| crystal | space group | case | theory | remark | result |
|---|---|---|---|---|---|
| fluorite thorium dioxide | - | - | r²SCAN | - | mean on-site interatomic force constant (IFC) for Th 299 N/m; mean on-site interatomic force constant (IFC) for O 151 N/m |
| CuHgInTe3 | Cm | - | r2SCAN + spin-orbit coupling | The undoped crystal's own electrons and holes change the coefficient by 10 μV/K or more up to 10¹⁹ per cm³ at 300 K, up to 10¹⁹ at 600 K and up to 10²⁰ at 900 K, and the second set's often at heavier doping and lower temperature too. Those values, of which some even have their sign reversed, hang on the gap, and on giving electrons and holes the same relaxation time. r2SCAN usually makes a gap too narrow. HSE06 gives these bands a gap of 0.34 eV | undoped electrical conductivity over relaxation time along the best-conducting direction at 300 K 0.42 ×10¹⁸ per Ω m s; undoped electrical conductivity over relaxation time along the best-conducting direction at 600 K 1.2 ×10¹⁸ per Ω m s; undoped electrical conductivity over relaxation time along the best-conducting direction at 900 K 2.4 ×10¹⁸ per Ω m s; undoped electrical conductivity over relaxation time along the second principal axis at 300 K 0.42 ×10¹⁸ per Ω m s; undoped electrical conductivity over relaxation time along the second principal axis at 600 K 1.2 ×10¹⁸ per Ω m s; undoped electrical conductivity over relaxation time along the second principal axis at 900 K 2.3 ×10¹⁸ per Ω m s |
| CaMgIn4S8 | R3m | - | r²SCAN | - | average frequency weighted by the Ca partial VDOS 207 cm^-1; average frequency weighted by the Mg partial VDOS 220 cm^-1; average frequency weighted by the In partial VDOS 113 cm^-1; average frequency weighted by the S partial VDOS 230 cm^-1 |
| CaSi2B2O8 | P-1 | at a temperature of 600 K | r²SCAN | - | lattice thermal conductivity 3.0 W m-1 K-1; phonon thermal conductivity of the isotopically pure crystal 3.0 W m-1 K-1; lattice thermal conductivity at a grain size of 100 nm 2.8 W m-1 K-1; lattice contribution to the thermal diffusivity 0.72 mm²/s; heat capacity at constant volume (Cv) 4.15 MJ/(m³ K); anharmonic phonon line width in % of frequency (heat-capacity-weighted average) 5.8 |
| LiAlTe2 | I-42d | - | HSE | - | high-frequency dielectric constant 5.55; index of refraction (n) 2.36; optical anisotropy Δn 0.050; sub-gap reflectivity R 0.163; electronic polarizability 17.1 Å³ per formula unit |
| SrAg2SnF8 | P2/m | - | r²SCAN | - | phonon free energy at 50 K 41 meV/atom; phonon free energy at 100 K 37 meV/atom; phonon free energy at 200 K 19 meV/atom; phonon free energy at 298 K -8 meV/atom; phonon free energy at 600 K -134 meV/atom; phonon free energy at 1000 K -358 meV/atom |
| europium aluminum borate | C2 | - | r²SCAN | - | Eu root mean square displacement (1D RMSD) at 298 K 0.075 Å; Al root mean square displacement (1D RMSD) at 298 K 0.061 Å; B root mean square displacement (1D RMSD) at 298 K 0.064 Å; O root mean square displacement (1D RMSD) at 298 K 0.073 Å |
| PbTe2 | Pa-3 | negative charge carriers (e⁻) | r2SCAN + spin-orbit coupling | The undoped crystal's own electrons and holes change the coefficient by 10 μV/K or more up to 10¹⁹ per cm³ at 300 K, up to 10²⁰ at 600 K and up to 10²¹ at 900 K, and the second set's often at heavier doping and lower temperature too. Those values, of which some even have their sign reversed, hang on the gap, and on giving electrons and holes the same relaxation time. r2SCAN can close a real gap. HSE06 gives these bands no gap | Seebeck coefficient (1e+18 cm⁻³ doping, 600 K) 26 μV/K; Seebeck coefficient (1e+19 cm⁻³ doping, 600 K) -8 μV/K; Seebeck coefficient (1e+20 cm⁻³ doping, 600 K) -196 μV/K; Seebeck coefficient (1e+21 cm⁻³ doping, 600 K) -113 μV/K |
| Ba4Mn3O10 | Cmce | at a temperature of 600 K | r2SCAN+U | - | size of cubic forces relative to harmonic forces in per cent for classical thermal motion 21; percentage of the inverse lifetime of heat-carrying phonons due to four-phonon collisions 15; coherences' conductivity κC as a percentage of total lattice thermal conductivity 31 |
| NbSe2Br2 | C2/m | - | r2SCAN + spin-orbit coupling | The undoped crystal's own electrons and holes change the coefficient by 10 μV/K or more up to 10¹⁹ per cm³ at 900 K, and the second set's often at heavier doping and lower temperature too. Those values, of which some even have their sign reversed, hang on the gap, and on giving electrons and holes the same relaxation time. r2SCAN usually makes a gap too narrow. HSE06 gives these bands a gap of 1.73 eV | undoped electrical conductivity over relaxation time along the best-conducting direction at 600 K 0.0015 ×10¹⁸ per Ω m s; undoped electrical conductivity over relaxation time along the best-conducting direction at 900 K 0.074 ×10¹⁸ per Ω m s; undoped electrical conductivity over relaxation time along the second principal axis at 600 K 0.00059 ×10¹⁸ per Ω m s; undoped electrical conductivity over relaxation time along the second principal axis at 900 K 0.025 ×10¹⁸ per Ω m s; electrical conductivity divided by relaxation time (undoped, third-best conducting axis, 600 K) 0.00020 ×10¹⁸ per Ω m s; electrical conductivity divided by relaxation time (undoped, third-best conducting axis, 900 K) 0.0095 ×10¹⁸ per Ω m s |
| tribarium tungstate | R-3 | free holes | HSE06 + spin-orbit coupling | The holes are so heavy that they may hop rather than move in bands, which the calculation assumes | maximum PF/τ at 300 K 9.0 ×10¹⁰ W/(m K² s); maximum PF/τ at 600 K 13 ×10¹⁰ W/(m K² s); maximum PF/τ at 900 K 15 ×10¹⁰ W/(m K² s) |
| Sb2SeS2 | R-3m | negative charge carriers (e⁻) | r2SCAN + spin-orbit coupling | The undoped crystal's own electrons and holes change the coefficient by 10 μV/K or more up to 10¹⁸ per cm³ at 600 K and up to 10¹⁹ at 900 K, and the second set's often at heavier doping and lower temperature too. Those values hang on the gap, and on giving electrons and holes the same relaxation time. r2SCAN usually makes a gap too narrow. HSE06 gives these bands a gap of 0.76 eV | (PF/τ)_max (300 K, abs(S) ≥ 100 μV/K) 4.4 ×10¹⁰ W/(m K² s); (PF/τ)_max (600 K, abs(S) ≥ 100 μV/K) 9.5 ×10¹⁰ W/(m K² s) |